bare Ir(111) surface, band of the antisymmetric Si-C stretch of CH3 bonded to Si (mixed with the rock of CH3 bonded to Si; 2 modes per cell) at the reacting site before the step Cl* + SiMe3* → SiMe3Cl (earlier: SiMe3Cl dissociates at its bond to Cl), 1.0 nm² cell by rev-vdW-DF2 -> mean bond distance of the stretching bonds 1.891 Å
gaseous Ru(PF3)2, name: bis(trifluorophosphine)ruthenium by binary-encounter-Bethe (BEB) theory on G0W0 levels//ωB97X-D3(BJ) (remark: not checked against measurements; a ground state's spin is unsure) -> maximum total electron ionization cross section σ_max 18.7 Å², electron energy at the peak of the ionisation cross section 96 eV
amorphous ZrO2, reaction Zr-O + H2S → Zr-SH + H-O of one molecule with one Zr-O bond, at one 2.23 Å bond picked for a low transition state, with the attacked Zr bonded to 6 O, and the leaving O to 4 Zr at angles of 96°, 100° and 121° to the bond by transition-state theory on r2SCAN+rVV10 (remark: not checked against measurements; a learned potential made the glass; other bonds change too; the search is unsure in glasses with a metal; the attacked bond doesn't fully break; no tunnelling or back reaction) -> log₁₀ of the pseudo-first-order rate constant per bond in s⁻¹, in equilibrium with gas at 1 bar and 400 °C -3.5, log₁₀ of the pseudo-first-order rate constant per bond in s⁻¹, in equilibrium with gas at 1 bar and 900 °C 0.0
(001) face of bare monoclinic HfO2, ordered monolayer of the phosphonic acid C6H6F9O3P (R-PO(OH)2 → RPO3H* + H*, R = 1H,1H,2H,2H-perfluorohexyl, H* on a surface anion), 3.79 molecules per nm², 1 per cell by BEEF-vdW on rev-vdW-DF2 geometries (remark: this kind of calculation missed its lab check; such changes were mostly too negative; the surface may rebuild to a lower form) -> work function shift ΔΦ on coating (vacuum-level step, excluding band bending) 0.20 eV
amorphous InGaZnO4 (cooled at 3 K/ps), O atom (of a hydroxyl; neighbours Zn at 2.01 Å (which has 4 O), Zn at 2.03 Å (4 O), In at 2.19 Å (6 O); H at 1.004 Å; 1.0 Å from the defect) at interstitial H (charge +1; as a hydroxyl; nearest metals Zn at 2.4 Å, Zn at 2.4 Å, In at 2.6 Å, Zn at 2.7 Å and In at 2.9 Å), 1 eV broadening, energy scale calibrated to ZnO's measured peak by LAK with a full core hole on r2SCAN geometries (remark: not checked against measurements; a learned potential made the glass) -> σ_peak of the O K-edge absorption (single peak) 1.56 Mb
AlH(CH3) adsorbed at 7.3 Br nm⁻² precoverage on the Al-terminated γ-TiAl(110) surface, 1.37 nm² cell by rev-vdW-DF2 (remark: the surface itself rearranges; the layer rearranges into a lower form than its reference; an adsorbed state may be short-lived; the layer has a lower arrangement that the search missed; may include a further rebuilding of the surface) -> shortest bond from adsorbate Al to surface Al 2.63 Å, shortest Al–Ti bond length between adsorbate and surface 2.85 Å, shortest H–Ti bond length between adsorbate and surface 1.85 Å, d_Al–C of the adsorbed species 1.97 Å, d_C–H of the adsorbed species 1.10 Å, d_Al–H of the adsorbed species 1.95 Å
single Ta atom on free-standing 1L 1H-MoS2 with one S vacancy in the upper face at ε = +4% (biaxial tension) by HSE06+rVV10 on r2SCAN+rVV10 geometries (remark: the same calculation in r2SCAN+rVV10 missed its lab check) -> binding strength at the deepest site, measured from the isolated atom (positive if bound) 7.37 eV, energy at the penetration transition state, referenced to the free atom -5.36 eV, ΔE at the most stable site, relative to an adatom on the defect-free sheet -3.85 eV, energy of the penetration transition state referenced to the adatom on the pristine sheet -1.85 eV
gaseous SbCl2(NEtMe)⁻, doublet, anion of: dichloro(ethylmethylamido)antimony by ωB97X-D3(BJ) -> q_Hirshfeld(Sb) 0.22 e, per-atom Cl Hirshfeld charge -0.47 e, Hirshfeld charge on the NEtMe ligand -0.30 e, spin population (Hirshfeld) of the antimony atom 0.78, spin population (Hirshfeld) of each chlorine atom 0.04, Hirshfeld spin population of the ethylmethylamido group 0.14
Ti(0001) with a terrace I coverage of 3.4 nm⁻², etch step *TiI + *I → TiI2(g) (the Ti is an adatom, and takes I from the terrace), 1.19 nm² cell by rev-vdW-DF2//r2SCAN+rVV10 (remark: not checked against measurements; its electronic state is in doubt; r2SCAN+rVV10's magnetism here may be an artefact; the product is barely a minimum; the saddle may be that of another motion) -> reverse activation barrier relative to the adsorbed products 0.04 eV
hydroxylated (0001) surface of α-Al2O3 with a bridging OH density of 15.3 nm⁻², C atom (in a molecule with no bond to the surface; bonded to 3 C and Ru; one of 3 alike) of intact adsorbed (2,4-dimethylpentadienyl)(ethylcyclopentadienyl)ruthenium, coverage 0.73 per nm² by HSE06 ΔSCF on r2SCAN+rVV10 geometries (remark: its lab check passed, but had no case like this) -> EB(C 1s) (adsorbate-free surface E_vac = 0, calibrated to one experimental line) 289.50 eV
(101) surface of α-cristobalite SiO2 bearing 2.4 trimethylsiloxy and 2.4 OH groups per square nanometer, O atom (in a molecule with no bond to the surface; bonded to H and C; accepting an H bond from O, donating an H bond to O) of intact adsorbed BuOH, coverage 0.61 per nm² by r2SCAN ΔSCF on r2SCAN+rVV10 geometries (remark: not checked against measurements; one of several forms of this termination) -> core-level O 1s binding-energy shift (relative to O bonded to H and C in gaseous BuOH) -1.18 eV, initial-state part of the O 1s shift (relative to O bonded to H and C in gaseous BuOH) 0.18 eV, final-state (screening) part of the O 1s shift (relative to O bonded to H and C in gaseous BuOH) -1.36 eV
ZrC [Fm-3m], germanium at an interstitial site by PBEsol on r2SCAN geometries (remark: not checked against measurements; it pushes an atom of C off its site) -> Ge defect formation energy (reference: elemental bulk Ge) 5.25 eV
bare Mo(110) surface, one impact of a neutral 75 eV Ar atom, incident along the normal, on a line that passes 0.87 Å from Mo at the top and 0.84 Å from Mo 2.1 Å below the top, slab at 0 K, depths below the host's highest atom, negative above it by r2SCAN molecular dynamics (remark: one trajectory, not a mean) -> total kinetic energy of the slab atoms after 362.1 fs 10.40 eV
atomic oxygen incorporated interstitially just below the Si-terminated (10-12) facet of NbSi2, the most weakly bound atom of an adsorbed layer of 9.8 O atoms/nm² (10 per cell), with the others left on the surface, most stable site up to 2.15 Å deep by BEEF-vdW on rescaled rev-vdW-DF2 geometries (remark: the same calculation in rev-vdW-DF2 missed its lab check on pure metals; the layer reconstructs the surface, and other reconstructions may be lower; metastable, as a structure with another adatom moved lies lower; reference state: metastable, as a structure with one of the layer's atoms under the surface lies lower) -> E_rel with respect to O_ads 0.24 eV
amorphous In-Ga-Zn oxide (In:Ga:Zn = 1:4:1), Ga atom (bonded to 4 O; 3.98 Å from the defect) at an O vacancy (charge +2; the missing O was bonded to 2 Ga and 1 Zn; nearest metals Ga at 1.6 Å, Ga at 2.4 Å, Zn at 2.7 Å, Ga at 3.0 Å and Ga at 3.5 Å) by LAK on r2SCAN geometries (remark: such values missed their lab check; a learned potential made the glass; includes a lasting rearrangement of the glass) -> ⁷¹Ga C_Q 13.7 MHz
amorphous Al2O3 on amorphous InGa3Zn2O8, O atom (bonded to 3 Al at 1.78 to 1.83 Å; 4.1 Å from the defect's centre; 2.2 Å into the amorphous Al2O3 from the interface) at Sn on Ga's site with added H (charge 0; 1.1 Å into the amorphous InGa3Zn2O8 from the interface) in a stack by r2SCAN ΔSCF on HSE06 geometries (remark: atoms' shifts narrowly missed their lab check; one small model of the interface) -> O 1s CLS vs. the same atom with the defect absent -0.07 eV